Calculated properties

crystal  space group  system  theory  remark  solute-vacancy binding energy (positive if they attract) [eV]
cubic zirconium monocarbide  Fm-3m  vacancy-mediated migration of Nb, substitutional on the Zr site, paired with V_Zr  optB86b-vdW on r2SCAN geometries  not checked against measurements  0.22
cubic trimolybdenum silicide  Pm-3n  vacancy-mediated migration of Be, substitutional on the Mo site, paired with V_Mo  PBEsol on r2SCAN geometries  not checked against measurements  0.04
hexagonal molybdenum phosphide  P-6m2  vacancy-mediated migration of Zr, substitutional on the Mo site, paired with V_Mo  r2SCAN  not checked against measurements; a structure wasn't relaxed in its final electronic state  0.06
hexagonal vanadium mononitride  P-6m2  vacancy-mediated migration of Zr, on the V sublattice, in a pair with one V vacancy  r2SCAN  not checked against measurements; a structure wasn't relaxed in its final electronic state  1.04
cubic platinum dialuminide  Fm-3m  vacancy-mediated migration of Y, substitutional on the Al site, paired with V_Al  r2SCAN  not checked against measurements; may not be converged with the cell's size  0.71
tetragonal molybdenum disilicide  I4/mmm  vacancy-mediated migration of Mn, substitutional on the Mo site, paired with V_Mo  PBEsol on r2SCAN geometries  not checked against measurements; may not be converged with the cell's size  0.14
Nb2N  P-31m  Cd migration by the vacancy mechanism, on Nb's site, paired with a vacancy of Nb  r2SCAN  not checked against measurements  0.34
hexagonal palladium silicide  P-62m  vacancy-mediated migration of Y, substitutional on the Pd site, paired with V_Pd  PBEsol on r2SCAN geometries  not checked against measurements  0.18
orthorhombic iridium monosilicide  Pnma  vacancy-mediated migration of Li, substitutional on the Si site, paired with a Si vacancy, b < a < c setting  RPBE on r2SCAN geometries  not checked against measurements  0.22
orthorhombic titanium monosilicide  Pnma  vacancy-mediated migration of Y, on the Ti site, paired with a V_Ti, axes b < c < a  r2SCAN  not checked against measurements  0.15
ScAl  Pm-3m  Sb migration by the vacancy mechanism, on Sc's site, paired with a vacancy of Sc  RPBE on r2SCAN geometries  not checked against measurements; may not be converged with the cell's size; the host rearranges differently round the pair and the lone vacancy; in the lowest pair an atom of Al has filled the Sc vacancy and left its own site empty  0.76
cubic nickel monoaluminide  Pm-3m  vacancy-mediated migration of Y, initial configuration Y on Ni site plus V(Ni), ground-state pair has Y shifted to the Al site  optB86b-vdW on r2SCAN geometries  not checked against measurements; may not be converged with the cell's size; the host rearranges differently round the pair and the lone vacancy  0.49